Calculated properties

PET-OMat-S (machine-learned potential) predicts that rhombohedral SrMg2Zn2Ga2 (space group R-3m, No. 166) has a volume of 21.7 Å³/atom.
r2SCAN0 predicts that monoclinic ordered Ga0.25Al0.75P0.25As0.75 (space group Cm, No. 8) (-1.5% biaxial strain in the (010) plane) has a theoretical band gap of 2.78 eV.
BEEF-vdW predicts that tetragonal TaRhPtZn (space group I-4m2, No. 119) has a lowest optical phonon at the zone centre (negative if imaginary) of 124.4 cm⁻¹.
HSE06 predicts that orthorhombic ordered Mg0.2Hg0.4Zn0.4Te (space group Imm2, No. 44) has a volume of 32.4 Å³/atom.